Computed values

[HSE06 with spin–orbit coupling] In₀.₂₅Al₀.₃₁₂₅Ga₀.₄₃₇₅As/In₀.₅₆₂₅Al₀.₄₃₇₅As₀.₇₅P₀.₂₅ interface grown on InP(001): CBO (In₀.₅₆₂₅Al₀.₄₃₇₅As₀.₇₅P₀.₂₅ − In₀.₂₅Al₀.₃₁₂₅Ga₀.₄₃₇₅As) = 0.126 eV, VBO (In₀.₂₅Al₀.₃₁₂₅Ga₀.₄₃₇₅As − In₀.₅₆₂₅Al₀.₄₃₇₅As₀.₇₅P₀.₂₅) = 0.244 eV, calculated E_g(In₀.₂₅Al₀.₃₁₂₅Ga₀.₄₃₇₅As) = 1.11 eV, calculated E_g(In₀.₅₆₂₅Al₀.₄₃₇₅As₀.₇₅P₀.₂₅) = 1.48 eV
[a dielectric-dependent hybrid with spin–orbit coupling] AgNbO₃/La₀.₅Bi₀.₅ScO₃ interface grown on PbHf₀.₇₅Ge₀.₂₅O₃(001) (remark: this method failed a lab check: barrier for electrons): CBO (La₀.₅Bi₀.₅ScO₃ − AgNbO₃) = 1.63 eV
[HSE06 with spin–orbit coupling] In₀.₂₅Ga₀.₇₅As₀.₂₅Sb₀.₇₅/InGaSb (6.25% In) interface grown on GaSb(001): CBO (In₀.₀₆₂₅Ga₀.₉₃₇₅Sb − In₀.₂₅Ga₀.₇₅As₀.₂₅Sb₀.₇₅) = 0.265 eV, VBO (In₀.₂₅Ga₀.₇₅As₀.₂₅Sb₀.₇₅ − In₀.₀₆₂₅Ga₀.₉₃₇₅Sb) = -0.0885 eV, calculated E_g(In₀.₂₅Ga₀.₇₅As₀.₂₅Sb₀.₇₅) = 0.323 eV, calculated E_g(In₀.₀₆₂₅Ga₀.₉₃₇₅Sb) = 0.499 eV
[HSE06 with spin–orbit coupling] In0.25Ga0.75As0.375Sb0.625/InAs0.6875Sb0.3125 on InAs0.6875Sb0.3125(001) (remark: a layer has next to no gap): CBO (InAs₀.₆₈₇₅Sb₀.₃₁₂₅ − In₀.₂₅Ga₀.₇₅As₀.₃₇₅Sb₀.₆₂₅) = -0.271 eV, VBO (In₀.₂₅Ga₀.₇₅As₀.₃₇₅Sb₀.₆₂₅ − InAs₀.₆₈₇₅Sb₀.₃₁₂₅) = 0.223 eV, calculated E_g(In₀.₂₅Ga₀.₇₅As₀.₃₇₅Sb₀.₆₂₅) = 0.0524 eV